Computed values

With RPBE//rev-vdW-DF2, we obtain for the reaction Ta(cyclo[CCHCHCHCH])* → Ta* + cyclo[CCHCHCHCH]* on Si-terminated TaSi2(10-12) an activation barrier from the adsorbed reactant of 3.11 eV.
Calculations on the reaction Al(CH3CH(CH3)O)(N(CH3)2)* → Al(CH3CH(CH3)O)* + N(CH3)2* on Al-terminated γ-TiAl(110) with rev-vdW-DF2 (remark: this method missed its lab check) yield an activation barrier from the adsorbed reactant of 1.08 eV.